Simulation summary

According to HSE06 on r²SCAN geometries, an O atom (of a hydroxyl; neighbours Zn at 1.94 Å (which has 5 O), In at 2.41 Å (5 O); H at 0.971 Å; 0.97 Å from the defect) at interstitial H (charge -1; as a hydroxyl; nearest metals Zn at 2.3 Å, Ga at 2.3 Å, In at 2.5 Å, Ga at 2.8 Å and In at 2.8 Å) in InGaZnO4 quenched into the amorphous state at 3 K ps⁻¹ (remark: such values missed their lab check; a learned potential made the glass; it may ionize in a larger cell; metals trap two of the electrons, and in HSE06 such forms are almost never as stable as charge +1) has a C_Q(¹⁷O) of 5.68 MHz and an EFG asymmetry parameter η of 0.77.